DFT results

formula  space group  system  theory  remark  net spin magnetisation per cell [μ_B]  maximum atom-resolved spin moment [μ_B]
Ca3SbBr3  Pm-3m, #221  Sn_Sb center, 1 in 4  r2SCAN meta-GGA  -  1  0.335
NiSeO4 (nickel selenate)  Cmcm, #63  Nb_Se center, 1 in 6  r2SCAN meta-GGA  doubtful: the moment doesn't fit the electron count, so bands are partly filled on this k-mesh  11.15  1.682
copper manganese rhodium selenide CuMnRhSe4  Imma, #74  As_Se center (next to 1 Cu, 2 Mn and 1 Rh), 1 in 16  HSEsol  not the ground state  11.67  3.857
magnesium cadmium selenide MgCd2Se3  Cm, #8  As_Se center (site 2 of 6), 1 in 12  mBEEF  doubtful: the moment doesn't fit the electron count, so bands are partly filled on this k-mesh  0.775  0.228
Bi2Sb4S4Te5  -  Sn_Bi center (next to 2 S and 4 Te) in a sheet, 1 in 4  r2SCAN meta-GGA  doubtful: the moment doesn't fit the electron count, so bands are partly filled on this k-mesh  0.666  0.091
rubidium silver telluride RbAg3Te2  P-3m1, #164  Te_Ag^{×} center, 36-atom cell  r2SCAN+D4  -  0.949  0.210
SiO2 (silica)  P6_322, #182  Mg_Si center, 1 in 12  HLE17  -  1.994  0.421
Ag5Hg4P8Cl5  C2/m, #12  V_Ag^{×} center (3-fold site), 44-atom cell  r2SCAN+D3(BJ)  doubtful  0.000  0.000
monoclinic nickel tungstate  -  Fe_W center, 1 in 4  r2SCAN meta-GGA  not the ground state  10  2.565
rubidium cadmium chromium chloride RbCdCrCl6  P312, #149  Ti_Cr center, 1 in 6  r2SCAN+rVV10  -  16  2.820
gadolinium gallium oxide Gd3GaO  C222, #21  Cd_Ga center, 1 in 6  HSE06 hybrid DFT  -  0.249  7.097
Ba2MnWO6 (barium manganese tungstate)  I4/mmm, #139  N_O center, 1 in 18  DFT (PBEsol)  not the ground state; doubtful: the moment doesn't fit the electron count, so bands are partly filled on this k-mesh  13.86  4.034